Simulation summary

Within DD-RSH-CAM, substitutional vanadium on the boron site in cubic BN is found to have a distance from the V atom to its nearest neighbour, N (charge +2) of 1.73 Å, a displacement of the V atom from the lattice site (charge +2) of 0.02 Å, a distance from the V atom to its nearest neighbour, N (charge +1) of 1.77 Å, a displacement of the V atom from the lattice site (charge +1) of 0.02 Å, a distance from the V atom to its nearest neighbour, N (charge 0) of 1.81 Å and a displacement of the V atom from the lattice site (charge 0) of 0.01 Å.